formula	symmetry	method	result	lab value
ScTaCN	No. 129	r2SCAN	mass density 9.36 g/cm3; energy above the lowest-energy combination of other phases -3 meV atom⁻¹; cohesive energy per atom 7.54 eV per atom; DOS(E_F) 0.15 per eV per atom	-
LiBaMgGaSiN4	I41/a	r2SCAN+rVV10	mass density 4.83 g/cm3; energy above the lowest-energy combination of other phases 90 meV atom⁻¹; cohesive energy per atom 4.63 eV per atom	-
thorium diselenide	No. 164	r2SCAN+rVV10	mass density 6.49 g/cm3; energy above the lowest-energy combination of other phases 140 meV atom⁻¹; cohesive energy per atom 5.81 eV per atom	ThSe2 (orthorhombic, Pnma): density = 8.5 g/cm³ (298 K)
Fe₆CoAu₂	No. 139	r2SCAN	mass density 11.14 g/cm3; energy above the lowest-energy combination of other phases 24 meV atom⁻¹; cohesive energy per atom 4.43 eV per atom; DOS(E_F) 0.50 per eV per atom	-
molybdenum diboride	No. 166	r2SCAN	mass density 6.82 g/cm3; energy above the lowest-energy combination of other phases 108 meV atom⁻¹; cohesive energy per atom 6.35 eV per atom; DOS(E_F) 0.13 per eV per atom	MoB2 (AlB2 type, P6/mmm): density = 7.78 g/cm³; MoB2 (phase not stated): cohesive energy = 446.1 kcal/mol (derived from formation enthalpy at 298 K)
Pb₃CdI₈	No. 166	r2SCAN+rVV10	mass density 5.98 g/cm3; energy above the lowest-energy combination of other phases 10 meV atom⁻¹; cohesive energy per atom 2.57 eV per atom	-
Rb2Mg17Te18	P-4m2	r2SCAN+rVV10	mass density 3.82 g/cm3; energy above the lowest-energy combination of other phases 27 meV atom⁻¹; cohesive energy per atom 3.14 eV per atom	-
CsGaS₂-mC64	-	r2SCAN	mass density 3.87 g/cm3; energy above the lowest-energy combination of other phases -56 meV atom⁻¹; cohesive energy per atom 3.61 eV per atom	-
Ag24TaO4(PO4)7	I23	r2SCANh	mass density 6.59 g/cm3; energy above the lowest-energy combination of other phases 21 meV atom⁻¹	-
CsAl₅Sb₄Te₂	No. 119	r2SCAN+rVV10	mass density 4.42 g/cm3; energy above the lowest-energy combination of other phases 21 meV atom⁻¹; cohesive energy per atom 3.43 eV per atom	-
LuScN₂	No. 166	r2SCAN	mass density 8.31 g/cm3; energy above the lowest-energy combination of other phases 25 meV atom⁻¹; cohesive energy per atom 6.56 eV per atom	-
Si₇C₇H₉	No. 12	r2SCAN	mass density 1.94 g/cm3; energy above the lowest-energy combination of other phases 103 meV atom⁻¹; cohesive energy per atom 4.79 eV per atom	-
CsNi₈Si₈	No. 83	r2SCAN	mass density 5.12 g/cm3; cohesive energy per atom 4.66 eV per atom; DOS(E_F) 0.22 per eV per atom	-
NaZr₈Al₂Bi₄N₄	No. 6	r2SCAN	mass density 7.41 g/cm3; cohesive energy per atom 5.32 eV per atom; DOS(E_F) 0.414 per eV per atom	-
BiCrO3	R3c	r2SCAN	mass density 8.62 g/cm3; energy above the lowest-energy combination of other phases 21 meV atom⁻¹; cohesive energy per atom 4.70 eV per atom	BiCrO3 (perovskite, C2/c): density = 8.715 g/cm³ (from unit-cell volume)
scandium oxyorthosilicate	No. 14	r2SCAN	mass density 3.71 g/cm3; energy above the lowest-energy combination of other phases 28 meV atom⁻¹; cohesive energy per atom 6.91 eV per atom	Sc2SiO5 (monoclinic C2/c): density = 3.52 g/cm³ (single crystal)
ScW₃N₆	No. 193	r2SCAN	mass density 11.06 g/cm3; cohesive energy per atom 6.55 eV per atom	-
Mg₂RhV₃O₈	No. 166	r2SCAN	mass density 4.78 g/cm3; energy above the lowest-energy combination of other phases 140 meV atom⁻¹; cohesive energy per atom 5.70 eV per atom	-
Ta₂Si₃N₆	No. 166	r2SCAN	mass density 7.88 g/cm3; energy above the lowest-energy combination of other phases 265 meV atom⁻¹; cohesive energy per atom 6.38 eV per atom	-
ordered MoTe₁.₅Se₀.₅	No. 156	r2SCAN+rVV10	mass density 7.44 g/cm3; energy above the lowest-energy combination of other phases 21 meV atom⁻¹; cohesive energy per atom 4.10 eV per atom	-
ZrPt₅Al	No. 123	PBEsol	mass density 16.22 g/cm3; energy above the lowest-energy combination of other phases 48 meV atom⁻¹; DOS(E_F) 0.30 per eV per atom	-
CaIrGe₂	No. 63	rev-vdW-DF2	mass density 8.29 g/cm3; energy above the lowest-energy combination of other phases 24 meV atom⁻¹; DOS(E_F) 0.46 per eV per atom	-
SrNbO₃	No. 2	r2SCAN	mass density 5.30 g/cm3; energy above the lowest-energy combination of other phases 157 meV atom⁻¹; cohesive energy per atom 6.29 eV per atom	-
CsPa₃O₂N₄	No. 11	r2SCAN+rVV10	mass density 9.57 g/cm3; energy above the lowest-energy combination of other phases 19 meV atom⁻¹; cohesive energy per atom 7.00 eV per atom	-